First-principles data

| crystal | space group | method | remark | result |
|---|---|---|---|---|
| Ni<sub>3</sub>IrV<sub>3</sub>Si<sub>5</sub> | R3m | PBEsol | - | volume per atom 14 Å^3/atom |
| In<sub>2</sub>Nb<sub>3</sub>Ta<sub>3</sub> | I4mm | MACE-MPA-0 (machine-learned potential) | - | C44 73.61 GPa; polycrystalline Poisson's ratio ν (Hill average) 0.336; polycrystalline longitudinal elastic wave velocity v<sub>l</sub> 4.308 km s⁻¹; transverse acoustic velocity v<sub>T</sub> in polycrystalline form 2.143 km s⁻¹; elastic-constant Debye temperature T<sub>D</sub> 268.3 K |
| Cd2SnO4 | Fddd | PBEsol | - | calculated E<sub>gap</sub> 0.4 eV |
| AlCu<sub>2</sub>Ir<sub>2</sub>Ti<sub>3</sub> | Pmm2 | r2SCAN | doubtful: it includes the strain energy of another functional's geometry | formation energy -0.4 eV atom⁻¹ |
| C<sub>4</sub>H<sub>5</sub>N<sub>3</sub>O<sub>2</sub> | P1 | r²SCAN+D3(BJ) | - | calculated E<sub>g</sub> (direct) 2.432 eV |
| Sn<sub>4</sub>CuNi<sub>2</sub> | R-3m | PET-OMat-S (machine-learned potential) | - | volume per atom 19 Å^3/atom |
| Sn<sub>2</sub>Cu<sub>4</sub>La | I4/mcm | r2SCAN | - | bulk elastic modulus 99 GPa |
| Hg<sub>4</sub>SiGe<sub>3</sub> | R3m | PBEsol | - | near-Fermi-level density of states (DOS, window half-width ≈ 0.2 eV) 0.429 states/eV per atom |